{"compound": "Ga₄Ba₃O₉", "space_group": "P-1, #2", "method": "DD-r2SCANH with spin-orbit coupling", "DD-r2SCANH minimum direct gap minus fundamental gap [eV]": 0.06}
{"compound": "CuLaBaS₃", "space_group": "Pnma, #62", "method": "DD-r2SCANH with spin-orbit coupling", "DD-r2SCANH minimum direct gap minus fundamental gap [eV]": 0.00}
{"compound": "tetragonal GeS₂", "space_group": "I-42d, #122", "method": "DD-r2SCANH with spin-orbit coupling", "DD-r2SCANH minimum direct gap minus fundamental gap [eV]": 0.33}
{"compound": "GaY₃O₆", "space_group": "Cmc2₁, #36", "method": "DD-r2SCANH with spin-orbit coupling", "DD-r2SCANH minimum direct gap minus fundamental gap [eV]": 0.12}
{"compound": "In₅La₃O₁₂", "space_group": "Ia-3d, #230", "method": "DD-r2SCANH with spin-orbit coupling", "DD-r2SCANH minimum direct gap minus fundamental gap [eV]": 0.00}
{"compound": "TlCuHf2Se5", "space_group": "Cmcm", "method": "DD-r2SCANH with spin-orbit coupling", "DD-r2SCANH minimum direct gap minus fundamental gap [eV]": 0.01}
{"compound": "Sc₂O₅Te", "space_group": "P2₁/c, #14", "method": "DD-r2SCANH with spin-orbit coupling", "DD-r2SCANH minimum direct gap minus fundamental gap [eV]": 0.12}
{"compound": "Y2Mo3O12", "space_group": "C2/c", "method": "DD-r2SCANH with spin-orbit coupling", "DD-r2SCANH minimum direct gap minus fundamental gap [eV]": 0.05}
{"compound": "cubic CeO₂", "method": "DD-r2SCANH with spin-orbit coupling", "DD-r2SCANH minimum direct gap minus fundamental gap [eV]": 0.13}
{"compound": "AlAgTeSe", "space_group": "I2₁2₁2₁, #24", "method": "DD-r2SCANH with spin-orbit coupling", "DD-r2SCANH minimum direct gap minus fundamental gap [eV]": 0.00}
{"compound": "Pb₃GeO₅", "space_group": "P2₁, #4", "method": "DD-r2SCANH with spin-orbit coupling", "DD-r2SCANH minimum direct gap minus fundamental gap [eV]": 0.05}
{"compound": "Ca₂GeO₄", "space_group": "Pbam, #55", "method": "DD-r2SCANH with spin-orbit coupling", "DD-r2SCANH minimum direct gap minus fundamental gap [eV]": 0.10}